Computed values

Ga3AlN4 (P3m1) by PBEsol → volume 11.1 Å³/atom
ZrHfSr₂O₆ (P4/mmm, #123), under 10 GPa pressure by PBEsol → volume 13.2 Å³/atom
CaZrO2Se (Amm2) by PBE → calculated smallest direct gap 2.507 eV
Sn₂GeSi₃N₈ (Pm, #6), -0.5% isotropic strain within the (001) plane by HSE06@PBE → calculated band gap 3.42 eV
BAlN₂ (P3m1, #156) by HSE06 → calculated smallest direct gap 5.774 eV
SnGeSi₂O₈ (Pm, #6), +1% isotropic strain within the (001) plane by HSE06@PBE → calculated smallest direct gap 4.078 eV
ordered Si₀.₂₅Ge₀.₇₅ (P6̄m2, #187) by PBEsol (remark: doubtful: the gap is so narrow that the bands may be crossed or inverted) → calculated band gap 0.11 eV
HfZrO4 (P-4m2), -0.5% biaxial strain in the (110) plane by PBEsol → calculated smallest direct gap 4.346 eV
Rb₂Te (Fm3̄m, #225), at the lattice parameters of Rb₂Se by PBE0 → calculated band gap 3.79 eV; vs measured: unstrained Rb2Te (phase not stated): band gap = 3.3 eV
TiHf₂SiO₈ (I4̄m2, #119) by GW (G₀W₀@PBEsol) → calculated smallest direct gap 6.198 eV
PbTiSr₂O₆ (P4/mmm, #123) by SevenNet-0 (machine-learned potential) → lowest optical phonon at the zone centre (negative if imaginary) -250.6 cm⁻¹
SnGeO4 (Pnc2) by LDA → formation energy -1.99 eV/atom